Relaxed structures from a DFT study of the reaction TaCl5 → TaCl4* + Cl* (dissociative adsorption) on bare monoclinic HfO2(-111)

They can include metastable forms, forms that only their symmetry keeps from distorting, and reference structures, such as a clean host or a free molecule. Many lattices were held, and may come from another functional. Learned potentials proposed many of the starting structures, and made any amorphous part.

A slab (5 Cl, 36 Hf, 72 O and 1 Ta atoms), relaxed in r2SCAN+rVV10 with the first 36 atoms held:
114
Lattice="11.8704 0 0 -4.9449 11.0328 0 0 0 25" pbc="T T F"
O 7.925 3.174 6
O 2.319 6.852 6
O -3.286 10.529 6
O 10.59 0.415 6.448
O 4.985 4.093 6.448
O -0.62 7.771 6.448
O 4.385 0.5 6.553
O -1.22 4.177 6.553
O 5.045 7.855 6.553
O 8.164 0.628 6.949
Hf 9.442 2.306 6.904
O 2.559 4.306 6.949
Hf 3.837 5.984 6.904
O -3.046 7.983 6.949
Hf -1.768 9.662 6.904
O 1.771 1.988 7.136
O 8.036 5.665 7.136
O 2.431 9.343 7.136
Hf 3.791 2.556 7.16
Hf -1.815 6.234 7.16
Hf 4.451 9.911 7.16
Hf 6.25 0.095 7.445
Hf 0.579 0.316 7.425
Hf 0.645 3.773 7.445
Hf 6.844 3.994 7.425
Hf 6.91 7.45 7.445
Hf 1.239 7.671 7.425
O 5.826 2.099 7.943
O 0.221 5.776 7.943
O 6.486 9.454 7.943
O -0.571 2.208 8.154
O 5.695 5.886 8.154
O 0.089 9.564 8.154
O 8.513 3.061 8.492
O 2.908 6.738 8.492
O -2.697 10.416 8.492
O 3.729 2.871 9.124
O -1.871 6.568 9.132
O 4.397 10.253 9.135
O 6.633 0.171 9.507
O 1.023 3.859 9.49
O 7.296 7.537 9.502
O 0.23 0.261 9.728
O 6.494 3.942 9.726
O 0.892 7.628 9.732
Hf 5.499 2.025 10.038
Hf -0.127 5.701 10.031
Hf 6.14 9.386 10.035
O -1.394 4.111 10.209
O 4.878 7.786 10.197
O 4.228 0.423 10.258
Hf -0.28 2.246 10.267
Hf 5.984 5.918 10.268
Hf 0.361 9.602 10.304
Hf 8.529 3.523 10.512
O 4.031 5.357 10.539
Hf 2.936 7.194 10.464
Hf -2.676 10.885 10.495
O 9.655 1.678 10.567
O -1.582 9.028 10.55
Hf 2.761 3.762 10.725
Hf -2.84 7.429 10.745
Hf 8.382 0.111 10.753
O 1.762 1.831 11.04
O 8.032 5.507 11.044
O 2.439 9.192 11.04
O 7.232 1.919 11.272
O 1.61 5.599 11.265
O -3.985 9.279 11.287
O 4.507 2.945 11.59
O -1.073 6.592 11.641
O 5.181 10.25 11.647
O -0.248 2.752 12.263
O 6.007 6.38 12.276
O 0.374 9.909 12.366
O 8.789 3.548 12.648
O 3.195 7.231 12.569
O -2.349 10.913 12.636
O 2.427 3.696 12.809
O -3.184 7.34 12.828
O 3.079 11.02 12.838
Hf 2.162 9.043 13.172
Hf 1.382 1.802 13.328
Hf 7.68 5.431 13.334
Hf 1.997 5.681 13.33
Hf -3.601 9.333 13.339
Hf 7.592 1.98 13.424
O 5.59 1.392 13.533
O 0.237 0.103 13.586
Hf 4.452 3.217 13.562
O 6.451 3.765 13.607
Hf -1.131 6.902 13.617
Hf 5.14 10.572 13.632
O 0.916 7.497 13.733
O 0.091 5.162 13.804
Hf -1.203 3.47 13.857
Hf 5.092 7.114 13.877
O 6.384 8.82 13.884
Hf -0.638 10.879 13.879
O 9.575 1.572 14.113
O 3.866 5.297 14.197
O -1.709 8.924 14.195
O 3.945 8.955 14.206
O 3.24 1.713 14.268
O -2.327 5.355 14.302
O 0.329 2.619 14.76
O 6.608 6.251 14.769
O 1.321 10.113 14.84
Cl 7.098 1.845 16.039
Cl -0.74 10.966 16.497
Ta 1.717 10.443 16.654
Cl 4.043 10.393 16.773
Cl 1.504 8.221 17.2
Cl 6.338 0.169 18.82

A slab (5 Cl, 36 Hf, 72 O and 1 Ta atoms), relaxed in r2SCAN+rVV10 with the first 36 atoms held:
114
Lattice="11.8704 0 0 -4.9449 11.0328 0 0 0 25" pbc="T T F"
O 7.925 3.174 6
O 2.319 6.852 6
O -3.286 10.529 6
O 10.59 0.415 6.448
O 4.985 4.093 6.448
O -0.62 7.771 6.448
O 4.385 0.5 6.553
O -1.22 4.177 6.553
O 5.045 7.855 6.553
O 8.164 0.628 6.949
Hf 9.442 2.306 6.904
O 2.559 4.306 6.949
Hf 3.837 5.984 6.904
O -3.046 7.983 6.949
Hf -1.768 9.662 6.904
O 1.771 1.988 7.136
O 8.036 5.665 7.136
O 2.431 9.343 7.136
Hf 3.791 2.556 7.16
Hf -1.815 6.234 7.16
Hf 4.451 9.911 7.16
Hf 6.25 0.095 7.445
Hf 0.579 0.316 7.425
Hf 0.645 3.773 7.445
Hf 6.844 3.994 7.425
Hf 6.91 7.45 7.445
Hf 1.239 7.671 7.425
O 5.826 2.099 7.943
O 0.221 5.776 7.943
O 6.486 9.454 7.943
O -0.571 2.208 8.154
O 5.695 5.886 8.154
O 0.089 9.564 8.154
O 8.513 3.061 8.492
O 2.908 6.738 8.492
O -2.697 10.416 8.492
O 3.729 2.866 9.126
O -1.87 6.566 9.127
O 4.395 10.241 9.129
O 6.628 0.18 9.503
O 1.031 3.865 9.497
O 7.291 7.535 9.504
O 0.23 0.258 9.73
O 6.489 3.94 9.722
O 0.884 7.621 9.73
Hf 5.497 2.024 10.031
Hf -0.122 5.704 10.029
Hf 6.138 9.386 10.037
O -1.394 4.11 10.187
O 4.887 7.776 10.227
O 4.222 0.42 10.259
Hf -0.277 2.247 10.26
Hf 5.981 5.915 10.291
Hf 0.348 9.606 10.301
Hf 8.531 3.529 10.501
O 4.025 5.352 10.537
Hf 2.944 7.184 10.466
Hf -2.677 10.875 10.506
O 9.654 1.682 10.559
O -1.586 9.02 10.55
Hf 8.386 0.118 10.734
Hf 2.763 3.757 10.732
Hf -2.848 7.421 10.737
O 1.772 1.82 11.034
O 8.021 5.505 11.029
O 2.425 9.187 10.992
O 7.225 1.927 11.276
O 1.628 5.625 11.281
O -3.988 9.273 11.29
O 4.526 2.934 11.598
O -1.102 6.56 11.627
O 5.173 10.26 11.63
O -0.231 2.772 12.239
O 5.967 6.269 12.332
O 0.364 9.921 12.377
O 8.779 3.565 12.623
O 3.251 7.301 12.633
O -2.368 10.893 12.667
O 2.406 3.693 12.789
O -3.238 7.303 12.807
O 3.063 11.02 12.794
Hf 2.09 9.046 13.081
Hf 1.396 1.805 13.312
Hf 7.693 5.39 13.317
Hf 2.02 5.683 13.341
Hf -3.627 9.298 13.339
Hf 7.592 1.957 13.398
O 0.247 0.09 13.559
Hf 4.473 3.204 13.566
Hf -1.142 6.888 13.595
O 0.888 7.476 13.605
Hf 5.195 10.657 13.619
O 5.625 1.342 13.664
O 6.488 3.711 13.711
Hf -1.181 3.488 13.837
O 0.128 5.155 13.834
O 6.283 8.789 13.811
O 9.603 1.608 14.017
Hf 5.116 7.038 13.995
Hf -0.697 10.879 13.982
O 3.916 5.201 14.13
O -1.725 8.844 14.102
O 3.239 1.739 14.227
O -2.317 5.335 14.293
O 3.79 9.217 14.364
O 0.32 2.596 14.741
O 6.657 6.218 14.803
O 1.379 9.824 14.945
Ta 2.862 9.813 16.043
Cl 7.466 1.213 16.071
Cl 3.361 7.351 16.271
Cl -1.15 10.776 16.342
Cl 5.186 10.52 16.421
Cl 2.031 9.567 18.146

A slab (5 Cl, 36 Hf, 72 O and 1 Ta atoms), relaxed in r2SCAN+rVV10 with the first 36 atoms held:
114
Lattice="11.8704 0 0 -4.9449 11.0328 0 0 0 25" pbc="T T F"
O 7.925 3.174 6
O 2.319 6.852 6
O -3.286 10.529 6
O 10.59 0.415 6.448
O 4.985 4.093 6.448
O -0.62 7.771 6.448
O 4.385 0.5 6.553
O -1.22 4.177 6.553
O 5.045 7.855 6.553
O 8.164 0.628 6.949
Hf 9.442 2.306 6.904
O 2.559 4.306 6.949
Hf 3.837 5.984 6.904
O -3.046 7.983 6.949
Hf -1.768 9.662 6.904
O 1.771 1.988 7.136
O 8.036 5.665 7.136
O 2.431 9.343 7.136
Hf 3.791 2.556 7.16
Hf -1.815 6.234 7.16
Hf 4.451 9.911 7.16
Hf 6.25 0.095 7.445
Hf 0.579 0.316 7.425
Hf 0.645 3.773 7.445
Hf 6.844 3.994 7.425
Hf 6.91 7.45 7.445
Hf 1.239 7.671 7.425
O 5.826 2.099 7.943
O 0.221 5.776 7.943
O 6.486 9.454 7.943
O -0.571 2.208 8.154
O 5.695 5.886 8.154
O 0.089 9.564 8.154
O 8.513 3.061 8.492
O 2.908 6.738 8.492
O -2.697 10.416 8.492
O 3.738 2.89 9.13
O -1.867 6.583 9.131
O 4.399 10.249 9.127
O 6.635 0.181 9.502
O 1.03 3.863 9.496
O 7.3 7.539 9.502
O 0.226 0.264 9.726
O 6.494 3.944 9.73
O 0.889 7.626 9.738
Hf 5.489 2.03 10.03
Hf -0.129 5.713 10.048
Hf 6.148 9.378 10.027
O 4.215 0.431 10.2
O -1.396 4.108 10.176
O 4.876 7.784 10.188
Hf -0.282 2.253 10.264
Hf 5.988 5.928 10.276
Hf 0.36 9.61 10.299
Hf 8.537 3.544 10.501
Hf 2.938 7.183 10.472
Hf -2.676 10.899 10.489
O 9.645 1.679 10.571
O 4.044 5.346 10.562
O -1.569 9.039 10.592
Hf 8.383 0.104 10.724
Hf 2.763 3.758 10.74
Hf -2.821 7.422 10.763
O 1.754 1.845 11.026
O 8.022 5.518 11.045
O 2.438 9.183 11.023
O 7.219 1.921 11.274
O 1.628 5.595 11.27
O -3.983 9.283 11.274
O 4.516 2.883 11.642
O -1.115 6.539 11.649
O 5.173 10.245 11.629
O -0.261 2.758 12.262
O 6.009 6.413 12.285
O 0.432 10.098 12.328
O 8.816 3.561 12.61
O 3.244 7.252 12.599
O -2.366 10.971 12.615
O 2.416 3.696 12.817
O 3.079 11.029 12.808
O -3.186 7.354 12.856
Hf 2.168 9.054 13.147
Hf 1.388 1.819 13.318
Hf 7.601 1.989 13.333
Hf 7.683 5.453 13.337
Hf 1.995 5.688 13.34
Hf -3.616 9.37 13.308
O 0.867 7.49 13.407
O 0.218 0.129 13.559
Hf 4.47 3.239 13.609
O 6.482 3.768 13.616
Hf 5.129 10.602 13.599
Hf -1.144 6.921 13.686
O 0.104 5.163 13.84
O 5.712 1.412 13.903
Hf -1.2 3.496 13.863
Hf 5.093 7.147 13.894
O 6.367 8.846 13.878
Hf -0.644 10.878 13.883
O -1.724 9.014 14.096
O 9.475 1.598 14.195
O 3.908 5.253 14.16
O 3.937 9.056 14.23
O 3.257 1.712 14.266
O -2.342 5.328 14.3
O 0.313 2.603 14.758
O 6.604 6.263 14.774
O 1.032 9.714 14.828
Cl -0.639 7.343 16.283
Cl 2.533 7.328 16.333
Ta 1.045 9.16 16.633
Cl -0.824 10.798 16.566
Cl 2.768 10.621 17.098
Cl 0.536 8.953 18.883

A slab (5 Cl, 36 Hf, 72 O and 1 Ta atoms), relaxed in r2SCAN+rVV10 with the first 36 atoms held:
114
Lattice="11.8704 0 0 -4.9449 11.0328 0 0 0 25" pbc="T T F"
O 7.925 3.174 6
O 2.319 6.852 6
O -3.286 10.529 6
O 10.59 0.415 6.448
O 4.985 4.093 6.448
O -0.62 7.771 6.448
O 4.385 0.5 6.553
O -1.22 4.177 6.553
O 5.045 7.855 6.553
O 8.164 0.628 6.949
Hf 9.442 2.306 6.904
O 2.559 4.306 6.949
Hf 3.837 5.984 6.904
O -3.046 7.983 6.949
Hf -1.768 9.662 6.904
O 1.771 1.988 7.136
O 8.036 5.665 7.136
O 2.431 9.343 7.136
Hf 3.791 2.556 7.16
Hf -1.815 6.234 7.16
Hf 4.451 9.911 7.16
Hf 6.25 0.095 7.445
Hf 0.579 0.316 7.425
Hf 0.645 3.773 7.445
Hf 6.844 3.994 7.425
Hf 6.91 7.45 7.445
Hf 1.239 7.671 7.425
O 5.826 2.099 7.943
O 0.221 5.776 7.943
O 6.486 9.454 7.943
O -0.571 2.208 8.154
O 5.695 5.886 8.154
O 0.089 9.564 8.154
O 8.513 3.061 8.492
O 2.908 6.738 8.492
O -2.697 10.416 8.492
O 3.729 2.87 9.124
O -1.87 6.568 9.133
O 4.396 10.253 9.135
O 6.633 0.17 9.507
O 1.023 3.858 9.49
O 7.296 7.537 9.502
O 0.23 0.261 9.728
O 6.495 3.942 9.726
O 0.892 7.629 9.732
Hf 5.499 2.024 10.038
Hf -0.127 5.702 10.031
Hf 6.14 9.386 10.036
O -1.394 4.111 10.209
O 4.878 7.786 10.196
O 4.228 0.423 10.26
Hf -0.279 2.246 10.267
Hf 5.984 5.918 10.268
Hf 0.362 9.602 10.305
Hf 8.529 3.523 10.511
O 4.031 5.357 10.541
Hf 2.936 7.194 10.464
Hf -2.676 10.884 10.496
O 9.655 1.677 10.568
O -1.582 9.029 10.551
Hf 2.761 3.761 10.724
Hf -2.84 7.429 10.745
Hf 8.384 0.11 10.754
O 1.763 1.83 11.04
O 8.033 5.507 11.043
O 2.439 9.192 11.042
O 7.233 1.919 11.272
O 1.609 5.598 11.265
O -3.985 9.279 11.287
O 4.506 2.944 11.588
O -1.072 6.594 11.642
O 5.18 10.248 11.65
O -0.247 2.752 12.262
O 6.008 6.385 12.275
O 0.372 9.907 12.369
O 8.79 3.549 12.647
O 3.195 7.23 12.569
O -2.349 10.914 12.638
O 2.426 3.695 12.808
O -3.182 7.341 12.828
O 3.08 11.02 12.839
Hf 2.163 9.042 13.172
Hf 1.382 1.801 13.328
Hf 7.681 5.432 13.332
Hf 1.997 5.681 13.33
Hf -3.601 9.333 13.341
Hf 7.592 1.982 13.421
O 5.59 1.392 13.529
O 0.236 0.103 13.584
Hf 4.452 3.216 13.559
O 6.45 3.767 13.599
Hf -1.131 6.903 13.618
Hf 5.139 10.573 13.636
O 0.917 7.498 13.737
O 0.092 5.162 13.804
Hf -1.203 3.47 13.856
Hf 5.093 7.114 13.878
O 6.385 8.821 13.89
Hf -0.637 10.88 13.88
O 9.574 1.574 14.11
O 3.868 5.295 14.195
O -1.71 8.925 14.2
O 3.944 8.951 14.205
O 3.24 1.713 14.27
O -2.326 5.356 14.303
O 0.328 2.618 14.76
O 6.61 6.249 14.768
O 1.328 10.122 14.84
Cl 7.09 1.873 16.032
Cl -0.726 10.971 16.502
Ta 1.734 10.469 16.648
Cl 4.067 10.446 16.737
Cl 1.548 8.251 17.215
Cl 6.364 0.202 18.814

A slab (5 Cl, 36 Hf, 72 O and 1 Ta atoms), relaxed in r2SCAN+rVV10 with the first 36 atoms held:
114
Lattice="11.8704 0 0 -4.9449 11.0328 0 0 0 25" pbc="T T F"
O 7.924 3.174 6
O 2.319 6.852 6
O -3.286 10.529 6
O 10.59 0.416 6.448
O 4.985 4.093 6.448
O -0.62 7.771 6.448
O 4.385 0.5 6.553
O -1.22 4.177 6.553
O 5.045 7.855 6.553
O 8.164 0.628 6.949
Hf 9.442 2.306 6.904
O 2.559 4.306 6.949
Hf 3.837 5.984 6.904
O -3.046 7.983 6.949
Hf -1.768 9.662 6.904
O 1.771 1.988 7.136
O 8.036 5.665 7.136
O 2.431 9.343 7.136
Hf 3.79 2.556 7.16
Hf -1.815 6.234 7.16
Hf 4.451 9.911 7.16
Hf 6.25 0.095 7.445
Hf 0.579 0.316 7.425
Hf 0.645 3.773 7.445
Hf 6.844 3.994 7.425
Hf 6.91 7.45 7.445
Hf 1.239 7.671 7.425
O 5.826 2.098 7.943
O 0.221 5.776 7.943
O 6.486 9.454 7.943
O -0.571 2.208 8.154
O 5.695 5.886 8.154
O 0.09 9.564 8.154
O 8.513 3.06 8.492
O 2.908 6.738 8.492
O -2.697 10.416 8.492
O 3.738 2.906 9.13
O -1.866 6.572 9.127
O 4.398 10.247 9.131
O 6.636 0.186 9.497
O 1.034 3.861 9.501
O 7.295 7.536 9.501
O 0.229 0.266 9.73
O 6.494 3.948 9.737
O 0.887 7.619 9.726
Hf 5.478 2.035 10.048
Hf -0.117 5.7 10.027
Hf 6.148 9.386 10.029
O 4.211 0.43 10.175
O -1.391 4.107 10.19
O 4.876 7.786 10.197
Hf -0.277 2.25 10.276
Hf 5.965 5.933 10.299
Hf 0.379 9.608 10.264
Hf 8.542 3.504 10.474
Hf 2.929 7.223 10.489
Hf -2.672 10.899 10.501
O 9.649 1.669 10.564
O 4.038 5.362 10.594
O -1.565 9.034 10.57
Hf 8.367 0.082 10.743
Hf -2.827 7.459 10.723
Hf 2.783 3.744 10.76
O 1.757 1.841 11.044
O 8.043 5.505 11.023
O 2.415 9.201 11.029
O 7.233 1.917 11.276
O 1.624 5.606 11.272
O -3.991 9.276 11.272
O 4.486 2.859 11.644
O -1.091 6.569 11.629
O 5.175 10.236 11.643
O -0.253 2.739 12.283
O 6.04 6.426 12.328
O 0.399 10.111 12.264
O 8.85 3.574 12.603
O 3.241 7.294 12.615
O -2.391 10.915 12.608
O 8.022 0.021 12.822
O -3.186 7.351 12.807
O 2.42 3.678 12.854
Hf 7.775 5.376 13.146
Hf 1.418 1.776 13.336
Hf 1.99 5.694 13.306
Hf 2.05 9.175 13.32
Hf -3.607 9.345 13.331
Hf 7.601 2.014 13.351
O 6.464 3.817 13.39
O 0.219 0.091 13.611
Hf -1.135 6.925 13.599
O 0.88 7.484 13.565
Hf 5.133 10.594 13.61
Hf 4.459 3.245 13.679
O 5.707 1.488 13.838
Hf -1.171 3.469 13.894
O 0.103 5.168 13.871
Hf 4.964 7.2 13.884
O 6.377 8.767 13.907
Hf -0.539 10.854 13.863
O 3.883 5.338 14.097
O 9.526 1.57 14.152
O -2.327 5.38 14.232
O -1.736 8.952 14.198
O 3.262 1.651 14.298
O 3.921 9.065 14.269
O 0.342 2.586 14.774
O 6.642 6.031 14.831
O 0.975 9.962 14.759
Cl 8.099 3.574 16.251
Cl 4.941 3.652 16.282
Ta 6.641 5.44 16.624
Cl 4.803 7.104 16.579
Cl 8.415 6.824 17.127
Cl 6.142 5.215 18.876

A slab (5 Cl, 36 Hf, 72 O and 1 Ta atoms), relaxed in r2SCAN+rVV10 with the first 36 atoms held:
114
Lattice="11.8704 0 0 -4.9449 11.0328 0 0 0 25" pbc="T T F"
O 7.925 3.174 6
O 2.319 6.852 6
O -3.286 10.529 6
O 10.59 0.415 6.448
O 4.985 4.093 6.448
O -0.62 7.771 6.448
O 4.385 0.5 6.553
O -1.22 4.177 6.553
O 5.045 7.855 6.553
O 8.164 0.628 6.949
Hf 9.442 2.306 6.904
O 2.559 4.306 6.949
Hf 3.837 5.984 6.904
O -3.046 7.983 6.949
Hf -1.768 9.662 6.904
O 1.771 1.988 7.136
O 8.036 5.665 7.136
O 2.431 9.343 7.136
Hf 3.791 2.556 7.16
Hf -1.815 6.234 7.16
Hf 4.451 9.911 7.16
Hf 6.25 0.095 7.445
Hf 0.579 0.316 7.425
Hf 0.645 3.773 7.445
Hf 6.844 3.994 7.425
Hf 6.91 7.45 7.445
Hf 1.239 7.671 7.425
O 5.826 2.099 7.943
O 0.221 5.776 7.943
O 6.486 9.454 7.943
O -0.571 2.208 8.154
O 5.695 5.886 8.154
O 0.089 9.564 8.154
O 8.513 3.061 8.492
O 2.908 6.738 8.492
O -2.697 10.416 8.492
O 3.738 2.906 9.13
O -1.866 6.572 9.128
O 4.398 10.246 9.131
O 6.636 0.185 9.497
O 1.034 3.861 9.501
O 7.295 7.535 9.502
O 0.228 0.266 9.73
O 6.494 3.948 9.738
O 0.886 7.619 9.727
Hf 5.476 2.036 10.048
Hf -0.117 5.7 10.027
Hf 6.148 9.385 10.03
O 4.21 0.43 10.176
O -1.39 4.106 10.19
O 4.876 7.786 10.199
Hf -0.277 2.25 10.276
Hf 5.965 5.932 10.299
Hf 0.378 9.608 10.264
Hf 8.542 3.505 10.473
Hf 2.929 7.222 10.489
Hf -2.673 10.899 10.501
O 9.649 1.668 10.562
O 4.036 5.361 10.592
O -1.566 9.034 10.57
Hf 8.368 0.08 10.741
Hf -2.827 7.459 10.724
Hf 2.783 3.744 10.762
O 1.757 1.841 11.044
O 8.043 5.505 11.023
O 2.415 9.2 11.027
O 7.233 1.917 11.272
O 1.622 5.605 11.274
O -3.991 9.276 11.273
O 4.489 2.862 11.648
O -1.092 6.569 11.629
O 5.176 10.238 11.643
O -0.255 2.736 12.285
O 6.037 6.42 12.329
O 0.398 10.11 12.263
O 8.849 3.574 12.601
O 3.239 7.292 12.616
O -2.394 10.915 12.61
O 8.021 0.018 12.818
O -3.187 7.351 12.808
O 2.419 3.676 12.856
Hf 7.773 5.376 13.147
Hf 1.417 1.775 13.338
Hf 7.6 2.011 13.343
Hf 1.989 5.692 13.308
Hf 2.048 9.174 13.32
Hf -3.609 9.344 13.332
O 6.47 3.813 13.405
O 0.217 0.09 13.617
Hf -1.136 6.924 13.6
O 0.879 7.483 13.564
Hf 5.131 10.593 13.609
Hf 4.46 3.244 13.684
O 5.708 1.486 13.838
Hf -1.173 3.469 13.894
O 0.101 5.167 13.874
Hf 4.962 7.2 13.884
O 6.373 8.766 13.903
Hf -0.54 10.853 13.863
O 3.881 5.336 14.097
O 9.516 1.574 14.158
O -2.329 5.378 14.232
O -1.736 8.952 14.196
O 3.263 1.651 14.3
O 3.919 9.066 14.267
O 0.338 2.585 14.775
O 6.639 6.036 14.831
O 0.974 9.96 14.759
Cl 8.131 3.631 16.315
Cl 4.963 3.66 16.284
Ta 6.648 5.471 16.632
Cl 4.789 7.119 16.571
Cl 8.385 6.911 17.111
Cl 6.14 5.262 18.883

A slab (5 Cl, 36 Hf, 72 O and 1 Ta atoms), relaxed in r2SCAN+rVV10 with the first 36 atoms held:
114
Lattice="11.8704 0 0 -4.9449 11.0328 0 0 0 25" pbc="T T F"
O 7.925 3.174 6
O 2.319 6.852 6
O -3.286 10.529 6
O 10.59 0.415 6.448
O 4.985 4.093 6.448
O -0.62 7.771 6.448
O 4.385 0.5 6.553
O -1.22 4.177 6.553
O 5.045 7.855 6.553
O 8.164 0.628 6.949
Hf 9.442 2.306 6.904
O 2.559 4.306 6.949
Hf 3.837 5.984 6.904
O -3.046 7.983 6.949
Hf -1.768 9.662 6.904
O 1.771 1.988 7.136
O 8.036 5.665 7.136
O 2.431 9.343 7.136
Hf 3.791 2.556 7.16
Hf -1.815 6.234 7.16
Hf 4.451 9.911 7.16
Hf 6.25 0.095 7.445
Hf 0.579 0.316 7.425
Hf 0.645 3.773 7.445
Hf 6.844 3.994 7.425
Hf 6.91 7.45 7.445
Hf 1.239 7.671 7.425
O 5.826 2.099 7.943
O 0.221 5.776 7.943
O 6.486 9.454 7.943
O -0.571 2.208 8.154
O 5.695 5.886 8.154
O 0.089 9.564 8.154
O 8.513 3.061 8.492
O 2.908 6.738 8.492
O -2.697 10.416 8.492
O 3.734 2.887 9.126
O -1.872 6.58 9.133
O 4.399 10.255 9.12
O 6.626 0.182 9.496
O 1.035 3.869 9.498
O 7.298 7.53 9.505
O 0.223 0.261 9.732
O 6.499 3.952 9.724
O 0.885 7.616 9.727
Hf 5.492 2.024 10.027
Hf -0.126 5.707 10.027
Hf 6.153 9.381 10.046
O 4.213 0.425 10.231
O -1.394 4.109 10.168
O 4.885 7.771 10.197
Hf -0.268 2.252 10.274
Hf 5.986 5.922 10.286
Hf 0.342 9.608 10.265
Hf 8.537 3.543 10.5
Hf 2.951 7.181 10.465
Hf -2.699 10.871 10.504
O 9.667 1.685 10.594
O 4.034 5.354 10.56
O -1.575 9.023 10.554
Hf 8.387 0.122 10.712
Hf 2.76 3.752 10.743
Hf -2.854 7.448 10.77
O 1.78 1.825 11.035
O 2.409 9.187 10.985
O 8.029 5.523 11.058
O 7.228 1.939 11.263
O 1.636 5.619 11.293
O -3.986 9.271 11.295
O 4.527 2.928 11.599
O -1.11 6.542 11.63
O 5.105 10.19 11.611
O -0.185 2.854 12.239
O 5.996 6.323 12.329
O 0.387 10.006 12.334
O 8.794 3.58 12.617
O 3.283 7.327 12.631
O -2.328 10.895 12.633
O 8.016 0.007 12.783
O 2.428 3.681 12.821
O -3.207 7.365 12.873
Hf 2.098 9.068 13.057
O 0.175 0.15 13.221
Hf 1.415 1.797 13.347
Hf 7.721 5.414 13.32
Hf 2.05 5.692 13.347
Hf 7.599 1.978 13.378
O 0.915 7.49 13.526
Hf -3.611 9.362 13.462
O 5.639 1.344 13.643
Hf 4.493 3.201 13.565
Hf -1.098 6.882 13.589
Hf 5.187 10.686 13.574
O 6.502 3.734 13.702
Hf -1.166 3.497 13.834
O 0.175 5.169 13.903
O 6.273 8.853 13.86
Hf -0.693 10.835 13.868
O 9.6 1.628 14.021
Hf 5.138 7.053 13.978
O -1.506 8.847 14.037
O 3.952 5.219 14.123
O 3.297 1.717 14.273
O -2.297 5.33 14.291
O 3.726 9.26 14.386
O 0.308 2.559 14.753
O 6.67 6.239 14.803
O 1.262 9.879 14.941
Cl -3.078 10.529 15.642
Ta 2.786 9.843 16.026
Cl 7.406 1.252 16.065
Cl 3.157 7.356 16.223
Cl 5.087 10.533 16.455
Cl 1.994 9.628 18.161

A slab (5 Cl, 36 Hf, 72 O and 1 Ta atoms), relaxed in r2SCAN+rVV10 with the first 36 atoms held:
114
Lattice="11.8704 0 0 -4.9449 11.0328 0 0 0 25" pbc="T T F"
O 7.925 3.174 6
O 2.319 6.852 6
O -3.286 10.529 6
O 10.59 0.415 6.448
O 4.985 4.093 6.448
O -0.62 7.771 6.448
O 4.385 0.5 6.553
O -1.22 4.177 6.553
O 5.045 7.855 6.553
O 8.164 0.628 6.949
Hf 9.442 2.306 6.904
O 2.559 4.306 6.949
Hf 3.837 5.984 6.904
O -3.046 7.983 6.949
Hf -1.768 9.662 6.904
O 1.771 1.988 7.136
O 8.036 5.665 7.136
O 2.431 9.343 7.136
Hf 3.791 2.556 7.16
Hf -1.815 6.234 7.16
Hf 4.451 9.911 7.16
Hf 6.25 0.095 7.445
Hf 0.579 0.316 7.425
Hf 0.645 3.773 7.445
Hf 6.844 3.994 7.425
Hf 6.91 7.45 7.445
Hf 1.239 7.671 7.425
O 5.826 2.099 7.943
O 0.221 5.776 7.943
O 6.486 9.454 7.943
O -0.571 2.208 8.154
O 5.695 5.886 8.154
O 0.089 9.564 8.154
O 8.513 3.061 8.492
O 2.908 6.738 8.492
O -2.697 10.416 8.492
O 3.729 2.865 9.127
O -1.869 6.566 9.128
O 4.395 10.241 9.129
O 6.628 0.18 9.504
O 1.031 3.865 9.497
O 7.291 7.535 9.504
O 0.229 0.258 9.73
O 6.489 3.94 9.723
O 0.884 7.621 9.731
Hf 5.497 2.024 10.031
Hf -0.121 5.704 10.029
Hf 6.139 9.386 10.037
O -1.394 4.11 10.187
O 4.887 7.776 10.228
O 4.223 0.419 10.26
Hf -0.277 2.247 10.26
Hf 5.981 5.916 10.291
Hf 0.348 9.606 10.301
Hf 8.53 3.53 10.501
O 4.025 5.352 10.536
Hf 2.944 7.183 10.466
Hf -2.677 10.876 10.506
O 9.654 1.683 10.561
O -1.585 9.02 10.553
Hf 8.386 0.117 10.735
Hf 2.764 3.756 10.732
Hf -2.848 7.421 10.737
O 1.771 1.82 11.034
O 8.02 5.506 11.028
O 2.425 9.186 10.993
O 7.225 1.926 11.277
O 1.628 5.624 11.28
O -3.987 9.274 11.289
O 4.527 2.934 11.599
O -1.102 6.558 11.626
O 5.173 10.259 11.63
O -0.231 2.776 12.239
O 5.965 6.266 12.333
O 0.365 9.922 12.379
O 8.777 3.566 12.623
O 3.25 7.3 12.633
O -2.367 10.894 12.668
O 2.406 3.692 12.79
O -3.237 7.303 12.807
O 3.063 11.019 12.795
Hf 2.091 9.045 13.082
Hf 1.396 1.807 13.313
Hf 7.69 5.39 13.319
Hf 2.02 5.683 13.341
Hf -3.626 9.298 13.339
Hf 7.592 1.957 13.398
O 0.247 0.092 13.556
Hf 4.473 3.204 13.568
Hf -1.142 6.887 13.594
O 0.887 7.476 13.602
Hf 5.198 10.659 13.619
O 5.626 1.34 13.667
O 6.489 3.71 13.719
Hf -1.183 3.488 13.836
O 0.128 5.155 13.835
O 6.287 8.789 13.81
O 9.602 1.609 14.017
Hf 5.114 7.041 13.995
Hf -0.698 10.879 13.983
O 3.917 5.199 14.13
O -1.724 8.844 14.102
O 3.239 1.74 14.231
O -2.318 5.335 14.293
O 3.796 9.215 14.362
O 0.319 2.597 14.742
O 6.656 6.221 14.804
O 1.385 9.819 14.951
Ta 2.872 9.813 16.043
Cl 7.471 1.21 16.075
Cl 3.365 7.345 16.265
Cl -1.147 10.769 16.344
Cl 5.196 10.525 16.409
Cl 2.077 9.575 18.16
